r²SCAN run on TaMnCo4 (space group F-43m) finished: magnetization M = 1.55 μB/atom
r²SCAN run on ScBC (space group Cmcm, no. 63) finished: magnetization M = 0.00 μB/atom
r²SCAN run on TaNb3In2C2 (tantalum niobium indium carbide) (space group P3m1, no. 156) finished: magnetization M = 0.00 μB/atom
r²SCAN run on lutetium arsenate (space group I41/amd, no. 141) finished: magnetization M = 0.00 μB/atom
r²SCAN+rVV10 run on CrGeSe3 (space group R-3, no. 148) (remark: the magnetic order is undecided) finished: magnetization M = 0.60 μB/atom
r²SCAN run on potassium orthovanadate (space group I-42m, no. 121) finished: magnetization M = 0.00 μB/atom
HSE run on Ag2SiS3 (space group P21/c) finished: magnetization M = 0.00 μB/atom
HSE run on Ag5BiO4 (silver bismuth oxide) (space group P21/c, no. 14) finished: magnetization M = 0.00 μB/atom